When triclinic NiRh2F12 (space group P-1) is calculated with r2SCAN+U+rVV10 and HSE06, the maximum polar-mode LO frequency ωLO is 726 cm⁻¹. We ran r2SCAN meta-GGA on rhombohedral Ca3Ta4O12F2 (space group R-3m) and found that its centre of the most intense infrared absorption band is 333 cm⁻¹, its IR intensity of the most intense mode is 8557 km/mol, its sum of IR intensities is 32336 km/mol and its maximum polar-mode LO frequency ωLO is 787 cm⁻¹. When LiNbO3-type LiTaO3 is calculated with r2SCAN meta-GGA, the maximum Pockels coefficient r_max is 25.1 pm/V, the largest product of the cubed refractive index and the Pockels coefficient is 252 pm/V and the maximum n³r/ε with ε along the applied field is 7.56 pm/V. We ran r2SCAN meta-GGA on Y7ScO12 (space group C2/c) (at 600 K) and found that its lattice contribution to the thermal conductivity is 4.9 W/(m·K), its lattice thermal conductivity κl in the absence of isotopic disorder is 4.9 W/(m·K), its lattice contribution to the thermal conductivity with 100 nm grains is 3.5 W/(m·K), its phonon thermal diffusivity Dph is 1.8 mm²/s, its isochoric heat capacity Cv is 2.69 MJ/(m³ K) and its specific-heat-weighted anharmonic phonon linewidth in percent of frequency is 3.5. We ran HSE06 + SOC on holes in La2Cu2O2TeSe (space group P4mm) and found that its (PF/τ)_max (600 K, abs(S) ≥ 100 μV/K) is 15 ×10¹⁰ W/(m K² s). We ran HSE06 + SOC on p-type conduction in elpasolite Rb2NaYF6 (remark: The holes are so heavy that they may hop rather than move in bands, which the calculation assumes) and found that its thermoelectric power at 600 K and a carrier density of 1e+18 cm⁻³ is 875 μV K⁻¹, its thermoelectric power at 600 K and a carrier density of 1e+19 cm⁻³ is 677 μV K⁻¹, its thermoelectric power at 600 K and a carrier density of 1e+20 cm⁻³ is 478 μV K⁻¹ and its thermoelectric power at 600 K and a carrier density of 1e+21 cm⁻³ is 279 μV K⁻¹. When defect chalcopyrite CdAl2Te4 (space group I-4) is calculated with r2SCAN and r2SCAN+rVV10 (remark: signs depend on the cell's orientation), the r41^el is -3.22 pm/V, the r63^el is -3.20 pm/V, the r51^el is 0.72 pm/V and the r13^el is 0.72 pm/V. When C12H8Cl2MnN4 (space group P21/c) is calculated with r2SCAN+rVV10 (remark: without LO-TO splitting), the maximum zone-center phonon frequency (no LO-TO splitting) is 3218 cm⁻¹.